the study of a defect (r2SCAN, against HSE06's band edges) run on ecandrewsite (zinc metatitanate), Mg interstitial (Mg_i) finished: defect formation energy E_f (EF at midgap, most favorable chemical potentials) = 0.12 eV, midgap interstitial formation energy E_form relative to the elemental phase = -2.82 eV
r2SCAN meta-GGA run on Zr4SiTe2 (I4/mcm, no. 140), H interstitial (H_i) (remark: in a cell of 14 atoms) finished: binding energy (BE) of one additional H atom = 0.07 eV, relaxation volume Ω_rel of an interstitial hydrogen atom = 2.6 Å^3